First-principles data

Q: What does r²SCAN give for NiPd6Al2 in Fmmm?
A: The magnetic moment is 0.00 μB/atom.

Task: estimate the r2SCAN+U result for α-MnMoO4-type CrVO4 in C2/m.
Answer: magnetic moment 0.00 μB/atom

Task: estimate the r²SCAN result for RbGdO₂ in R3̄m, no. 166.
Answer: magnetic moment 0.00 μB/atom

Q: What does r²SCAN give for beta-PaH₃ in Pm3̄n, no. 223?
A: The magnetic moment is 0.41 μB/atom.

Q: What does r²SCAN give for Ti₃V₃Pd₂ in Pmm2, no. 25?
A: The magnetic moment is 0.00 μB/atom.

Q: What does r2SCAN+U give for AgPb₂PuO₆ in R3, no. 146?
A: The magnetic moment is 0.00 μB/atom.

Task: estimate the r²SCAN result for VPd₁₂Cu₃ in P4/mmm, no. 123.
Answer: magnetic moment 0.00 μB/atom

Task: estimate the r²SCAN result for Ti₃Ni₂Zn in P4/mmm, no. 123.
Answer: magnetic moment 0.00 μB/atom

Q: What does r²SCAN give for Y₂FeAuC in P4/mmm, no. 123?
A: The magnetic moment is 0.00 μB/atom.

Task: estimate the r2SCAN+rVV10 result for CsHg₂VBr₈ in P1̄, no. 2.
Answer: magnetic moment 0.00 μB/atom

Task: estimate the r²SCAN result for LaCoSiN in P4/nmm, no. 129.
Answer: magnetic moment 0.00 μB/atom

Q: What does r²SCAN give for YbMn₂ in Ama2, no. 40?
A: The magnetic moment is 0.00 μB/atom.